Calculated properties

| crystal | space group | method | result |
|---|---|---|---|
| trigonal YCuTe$_2$ | P3m1 | r2SCAN+rVV10 | effective hole mass parallel to the ab plane 0.59 m0; hole effective mass along [001] 0.28 m0 |
| monoclinic Li$_2$P$_2$S$_6$ | C2/m | r²SCAN | effective mass of holes at 9° to the ab-plane normal 0.70 m0; effective hole mass parallel to b 1.6 m0; m* of holes at 9° from the a-axis 2.4 m0 |
| tetragonal Ba$_2$HfTe$_2$S$_2$ | I4/mmm | r2SCAN+rVV10 | effective hole mass parallel to the ab plane 0.70 m0; hole effective mass along [001] 0.27 m0 |
| monoclinic Ca$_3$DySb$_3$ | Cc | r2SCAN+rVV10 | effective hole mass parallel to b 0.27 m0; m* of holes at 7° from the a-axis 0.29 m0; effective mass of holes at 7° to the ab-plane normal 0.30 m0 |